{"formula": "Mn3HgTe4", "sg": "R3m", "xc": "PBEsol", "remark": "not the ground state", "net magnetization [Bohr magnetons per atom]": 1.84}